Simulation summary

We ran RPBE on a dangling bond of Si3≡Si• type near the Si(001)/Al$_2$O$_3$ interface (0.9 Å into the Si from interface 1, the upper (001) face of Si against Al2O3, total charge 0, reaction: Si-H + NH3 → Si-NH2 + H2) (remark: one path at one site in one model; an end point may not be fully relaxed; more than one step, with one saddle converged; not checked against measurements) and found that its energy of the transition state relative to the neutral passivated site alone and NH3 in the gas is 2.49 eV.